Computed values

AlV2S4 (space group I-4m2)
functional: r2SCAN meta-GGA
crystallographic density Dx: 3.36 g/cm³
signed distance to the hull of all other phases (positive above): 4 meV atom⁻¹
atomisation energy per atom: 4.82 eV atom⁻¹

Na2Sr(AsO4)F (space group I4/mcm)
functional: r2SCAN meta-GGA
net magnetization: 0.00 μB/atom

MgS2O7 (space group C2)
functional: PBEsol, harmonic
lowest non-acoustic phonon frequency at Γ using the PBEsol functional (negative values denote imaginary modes): 96 cm⁻¹
highest Γ-point phonon frequency without LO-TO splitting (PBEsol): 1300 cm⁻¹
lowest cell-doubling zone-boundary phonon frequency from PBEsol (imaginary frequencies given as negative): 29 cm⁻¹
GGA-PBEsol frequency of the leading phonon instability (negative, 0 if absent): 0 cm⁻¹
upper edge of the PBEsol phonon spectrum: 1371 cm⁻¹
⟨ωph⟩ from PBEsol: 521 cm⁻¹

Sc2AsSe (space group P4/mmm)
functional: r2SCAN meta-GGA
net magnetization: 0.00 μB/atom

CsH7 (space group P213)
functional: r2SCAN meta-GGA
theoretical band gap Eg: 3.81 eV

Sr2PdSb (space group Fm-3m)
functional: r2SCAN meta-GGA
net magnetization: 0.00 μB/atom

FeZrF6 (space group P-1)
functional: PBEsol+U+V
PBEsol+U+V d-orbital weight at the VBM: 85 %
mean U_LR: 7.23 eV
mean linear-response V (metal–ligand): 1.28 eV

NaTl2In (space group Fm-3m)
functional: r2SCAN meta-GGA
mean atomic volume: 27.0 A^3/atom

BaFeBO4 (space group P31c)
functional: r²SCAN+U
maximum on-site magnetic moment: 3.74 μB
magnetization: 0.00 T
ferromagnetic stabilization energy relative to the lowest competing magnetic order: -11.5 meV per magnetic atom

K2HgS2 (space group I4/mmm)
functional: r2SCAN meta-GGA
enthalpy of formation: -1.01 eV atom⁻¹

Y2Tl3Pb3 (space group Pmmm)
functional: r2SCAN meta-GGA
enthalpy of formation: -0.35 eV atom⁻¹

Cs2PtTe2 (space group Immm)
functional: r²SCAN+rVV10
theoretical band gap Eg: 1.13 eV

Ba4O2TeSe (space group P4mm)
functional: HSE06 hybrid DFT
theoretical band gap Eg: 2.75 eV

GdPa4N5 (space group P4/nmm)
functional: r2SCAN meta-GGA
mean atomic volume: 15.1 A^3/atom

Tl2Pt3S4 (space group Fmmm)
functional: r²SCAN+rVV10
enthalpy of formation: -0.42 eV atom⁻¹

AgCoF5 (space group C2/c)
functional: r2SCAN meta-GGA
maximum on-site magnetic moment: 2.95 μB
magnetization: 0.00 T
ferromagnetic stabilization energy relative to the lowest competing magnetic order: -34 meV per magnetic atom